Computed values

Compound, Symmetry, Theory, Result
monoclinic Pb2CN2Br2, C2/m, r2SCAN+rVV10, electron band mass 0.61 m_0
tetragonal InPt9Y2, P4/mmm, r²SCAN, unscreened intraband plasma energy 4.10 eV; lowest bare plasma energy over all polarisations 3.73 eV; lowest volume plasmon energy Ep 12.71 eV; total solar absorptance of an opaque surface 41 %; luminous transmittance of a 10 nm thick film 13 %; bandwidth of hyperbolic dispersion 0.00 eV
D022 Al3Nb, -, r²SCAN, B0 136 GPa
rhombohedral ordered Ba0.5Ca0.5LaIn2, R-3m, r²SCAN, volume per atom 32.3 Å³/atom
rhombohedral ZrNa2Br6, R-3, HSE, calculated VBM–CBM gap 3.85 eV
CsK2NbO4, I-42m, r²SCAN, magnitude of CQ(K) 6.39 MHz; highest NQR transition frequency for K 3.19 MHz; principal EFG component Vzz at the Nb site 1.67 ×10²¹ V/m²; EFG asymmetry (Nb) 0.00; magnitude of CQ(Nb) 12.9 MHz; highest NQR transition frequency for Nb 2.15 MHz
tetragonal AgPd6Rh, P4/mmm, r²SCAN, magnetic moment at the Rh site 1.34 μB
monoclinic HgPbRb2O4, C2, r²SCAN, average partial charge on rubidium by Bader partitioning 0.85 e; average partial charge on lead by Bader partitioning 1.84 e; average partial charge on mercury by Bader partitioning 0.93 e; average partial charge on oxygen by Bader partitioning -1.12 e
Ti3VC4, I4/mmm, r²SCAN, volume per atom 9.8 Å³/atom
Al(NO3)3·6H2O, C2/c, r2SCAN+rVV10, average partial charge on nitrogen by Bader partitioning 0.89 e; average partial charge on hydrogen by Bader partitioning 0.66 e; average partial charge on aluminum by Bader partitioning 2.62 e; average partial charge on oxygen by Bader partitioning -0.88 e
cubic Zr5Mg24, I-43m, r²SCAN, average atomic basin volume of magnesium from Bader analysis 16.1 Å^3; average atomic basin volume of zirconium from Bader analysis 47.3 Å^3
TiSbS2, C2/c, r²SCAN, real relative permittivity (n² − k²) at 633 nm -5.0; imaginary part of the dielectric function at 633 nm 9.7
monoclinic C10H17NO6, P21, r2SCAN+rVV10, C 2p electron count per atom (filled states) 2.6; centroid of the occupied C 2p PDOS (E_VBM = 0) -5.01 eV; H 1s electron count per atom (filled states) 0.6; centroid of the occupied H 1s PDOS (E_VBM = 0) -4.95 eV; O 2p electron count per atom (filled states) 4.6; centroid of the occupied O 2p PDOS (E_VBM = 0) -3.42 eV
high-temperature cubic RbClO4, -, r²SCAN, minimum Cl–O interatomic distance 1.45 Å; minimum Rb–O interatomic distance 3.20 Å
tetragonal Al2Ir2NiCrTi2, P-4m2, r²SCAN, position of the reflectivity dip 440 nm; reflectance at the local minimum of the reflection spectrum 45 %
orthorhombic Zn5Pd7Y, Imm2, r²SCAN, Y 4d electron count per atom (filled states) 2.0; mean energy of the filled yttrium 4d states measured from the Fermi level -2.99 eV; Pd 4d electron count per atom (filled states) 9.5; mean energy of the filled palladium 4d states measured from the Fermi level -2.93 eV; Zn 3d electron count per atom (filled states) 10; mean energy of the filled zinc 3d states measured from the Fermi level -7.48 eV
monoclinic IrBa3C4, C2/m, r²SCAN, modulus of elasticity in shear 16.9 GPa; modulus of elasticity 45.5 GPa; Poisson's ratio ν 0.34; ρ_calc 6.17 g/cc; K 46.4 GPa; A^U 6.0
triclinic Ag2AsHSe4, P1, r²SCAN, electron band mass 0.35 m_0
triclinic SnKO2, P-1, HSE, calculated minimum direct band gap 3.82 eV; bandgap calculated with spin–orbit coupling (SOC) 3.61 eV; calculated Eg^dir (with SOC) 3.82 eV
trigonal Zn2MgO3, P-3m1, r²SCAN, principal EFG component Vzz at the Mg site 0.22 ×10²¹ V/m²; EFG asymmetry (Mg) 0.00; magnitude of CQ(Mg) 1.07 MHz; highest NQR transition frequency for Mg 0.320 MHz; principal EFG component Vzz at the Zn site -0.23 ×10²¹ V/m²; EFG asymmetry (Zn) 0.00
hexagonal Co2La2Cl, P-6m2, r²SCAN, Co–Co nearest-neighbor distance 2.33 Å; minimum La–Co interatomic distance 3.03 Å; minimum La–Cl interatomic distance 3.26 Å
tetragonal InFrH4, I41/amd, r²SCAN, electron mass m* in the basal (ab) plane 0.49 m_0; effective electron mass in the c direction 1.1 m_0
cubic AlIrRuSc, F-43m, r²SCAN, B0 196 GPa
orthorhombic Pt2Y2Si3, Cmcm, r²SCAN, interband contribution to ε2 at 3 eV 15; interband contribution to ε2 at 5 eV 9.9